DFT results

Compound	Space group	Method	Remark	Heat of formation [eV per atom]
tetragonal HfPd$_2$Mn intermetallic	I4/mmm	r2SCAN	-	-0.6
tetragonal CaPt$_2$Ge$_2$ (calcium platinum germanide)	I4/mmm	r2SCAN	-	-0.8
rhombohedral Cd$_5$ZnS$_3$Se$_3$	R3	PBEsol	-	-0.6
hexagonal LaPtCu$_4$ intermetallic	P$\bar{6}$m2	PET-OMAD-S (machine-learned potential)	-	-0.3
hexagonal ordered Mg$_{0.75}$Zn$_{0.25}$O	P$\bar{6}$m2	HSE06	-	-2.5
tetragonal Ag$_2$AuTlTiS$_4$	P$\bar{4}$2m	LDA	doubtful: it includes the strain energy of another functional's geometry	-0.5
tetragonal TiSiO$_4$	I$\bar{4}$m2	SCAN	doubtful: it includes the strain energy of another functional's geometry	-3.1
tetragonal Y$_3$Ru$_2$Ga intermetallic	P4/mmm	GAM	-	-0.3
tetragonal Y$_6$Pd$_2$LiAg$_3$ intermetallic	I4mm	PBEsol	-	-0.5
rhombohedral CdScSbTe	R3m	PET-OMat-S (machine-learned potential)	-	-0.5
NbZr2CN2	Imm2	PBEsol	-	-1.4
CdSnPAs	Cc	SevenNet-0 (machine-learned potential)	-	-0.1
rhombohedral In$_2$Al$_2$AsP$_3$	R3m	PBEsol	-	-0.3
SrTeO4	P2/c	LDA	doubtful: it includes the strain energy of another functional's geometry	-2.1
YSc2In2N5	R-3m	PBEsol	-	-1.1
monoclinic K$_2$AcScSe$_4$ (potassium actinium scandium selenide)	P2/m	r2SCAN	-	-1.9
triclinic Rb$_2$InBiBr$_4$Cl$_2$	P1	PBEsol	-	-1.3
tetragonal CaCuMgSi$_2$ (calcium copper magnesium silicide)	I$\bar{4}$m2	PET-MAD-S 1.6 (machine-learned potential)	-	-0.3
orthorhombic K$_2$Li$_4$PSb	Pmm2	optPBE-vdW	-	-0.6
trigonal BaLaSn$_2$Ge$_2$ (barium lanthanum tin germanide)	P$\bar{3}$m1	r2SCAN	-	-0.6
tetragonal Hf$_3$PdAg$_2$ intermetallic	P4/mmm	TM	-	-0.1
hexagonal ScHf$_5$ intermetallic	P$\bar{6}$2m	HSE06	doubtful: it includes the strain energy of another functional's geometry	0.0
tetragonal Cu$_2$AgZn intermetallic	P4mm	r2SCAN+SOC	-	0.0
tetragonal BeOsSi (beryllium osmium silicide)	I4mm	RPA@r2SCAN	-	-0.5